crystal  symmetry  system  theory  remark  EST [eV]
Ag3NSeO3  R3c  small electron polaron  r²SCAN  no self-trapped carrier was found  0.00